We ran r2SCAN on MgCrN2 (space group R-3m, no. 166) and found that its bulk modulus is 212 GPa.
When TbSc4S5 (space group C2/m) is calculated with r2SCAN, the bulk modulus is 105 GPa.
We ran r2SCAN on ordered Nb3Sn0.25Ge0.75 (space group Fm-3, no. 202) and found that its bulk modulus is 180 GPa.
When MgHfZr (space group P4/nmm, no. 129) is calculated with r2SCAN, the bulk modulus is 72 GPa.